B interstitial near the SiO2/Si(001) interface (model 2), 0.6 Å into the Si from interface 1, bonded to 2 O + 1 Si at charge +1, bonded to 2 O + 1 Si at charge -1; r2SCAN (remark: one site in one model; includes a wider rearrangement of the stack; not converged with the cell's size; the same calculation in HSE06 missed its lab check); transition level above valence band of Si (+1/0): 0.11 eV
P on Si's site with added H near the interface of HfO2/SiO2 on Si(001), interface 1 (SiO2 on the upper Si(001) face), 7.2 Å into the Si; HISS (remark: one site in one model; a metastable level in HSE06; the passivant doesn't stay bonded at the defect; the same calculation in HSE06 missed its lab check); transition level above valence band of Si (+2/+1): 0.60 eV; transition level above valence band of Si (+1/0): 0.42 eV